Computed values

We ran DD-RSH-CAM on Sn_As in Al4Sb3As [P-43m, no. 215] (atomically ordered alloy) and found that its r_min(Sn–Al), charge state q = 0 is 2.64 Å and its off-centre displacement of the Sn atom at charge 0 is 0.07 Å.